α-cristobalite SiO2(101) with 4.9 single silanols per nm², reaction O-Ni(acac)* + H2S → O-Ni(SH)* + Hacac (co-reactant's ligand exchange; following O-H* + Ni(acac)2 → O-Ni(acac)* + Hacac; the grafted Ni is bonded to one O and one OH of the surface), 1.63 nm² cell by transition-state theory on r2SCAN+rVV10 (remark: this method missed its lab check on barriers; the products lie above the transition state) -> log10 of the rate constant of crossing the barrier in s⁻¹ (from the adsorbed state, 300 °C) 9.5, log10 of the rate constant of crossing the barrier in s⁻¹ (from the adsorbed state, 400 °C) 9.9
β-Si3N4(0001) with 6.0 NH2 and 6.0 NH per nm², reaction N-ZrCl3* + NH3 + NH3 → N-ZrCl2(NH2)* + NH3·HCl (co-reactant's ligand exchange; following N-H* + ZrCl4 → N-ZrCl3* + HCl; the grafted Zr is bonded to one N and three NH2 of the surface), 1.50 nm² cell by transition-state theory on ωB97M-V//r2SCAN+rVV10 (remark: r2SCAN+rVV10 missed its lab check on barriers; the products lie above the transition state) -> log10 of the rate constant of crossing the barrier in s⁻¹ (from the adsorbed state, 100 °C) 0.3, log10 of the rate constant of crossing the barrier in s⁻¹ (from the adsorbed state, 200 °C) 2.3, log10 of the rate constant of crossing the barrier in s⁻¹ (from the adsorbed state, 300 °C) 3.7, log10 of the rate constant of crossing the barrier in s⁻¹ (from the adsorbed state, 400 °C) 4.6
H-Ge(100) surface (2×1, 1 H on each dimer atom), etch step (*Ge)2(*GeH)GeF + H2O(g) → (*Ge)2GeF(OH) + *GeH2 (H2O breaking the Ge-Ge dimer bond), supercell cross-section 1.28 nm² by transition-state theory on rev-vdW-DF2//r2SCAN+rVV10 (remark: r2SCAN+rVV10 missed its lab check on barriers) -> log10 of the rate constant of crossing the barrier in s⁻¹ (from the adsorbed state, 25 °C) -5.8, log10 of the rate constant of crossing the barrier in s⁻¹ (from the adsorbed state, 250 °C) 1.4, log10 of the rate constant of crossing the barrier in s⁻¹ (from the adsorbed state, 600 °C) 5.3